First-principles data

* amorphous HfO2 initially with 6.7 OH per nm², after 3.3 per nm² of the OH were replaced with F, recoil ejection of F from the surface, outward normal impulse on the fluorine atom, bound to the surface via 2 hafnium neighbors and recessed 1.93 Å from the highest atom, recoil energy 9.932 eV, one trajectory in a 1.19 nm² cell at 0 K: r²SCAN molecular dynamics (remark: the fragment may still share charge with the slab where its flight was stopped; a learned potential made the glass) force pulling the F back (at 48.13 fs) 0.76 eV/Å, force pulling the F back (at 58.63 fs) 0.56 eV/Å, force pulling the F back (at 69.13 fs) 0.34 eV/Å
* amorphous oxide with a metal composition of In:Ga:Zn = 3:1:1, Zn atom (bonded to 5 O; 3.90 Å from the defect) at an O vacancy with one H 3.6 Å away (charge -1; as H on metal; the missing O was bonded to 2 In and 1 Zn; the metals nearest to the vacant site are In at 1.6 Å, In at 2.1 Å, In at 2.2 Å, Zn at 2.6 Å and Zn at 3.1 Å): r²SCAN (remark: such values missed their lab check; a learned potential made the glass; it may ionize in a larger cell; metals trap two of the electrons, and in HSE06 such forms are almost never as stable as charge +1) quadrupole coupling C_Q of ⁶⁷Zn 24.3 MHz, field-gradient asymmetry η 0.08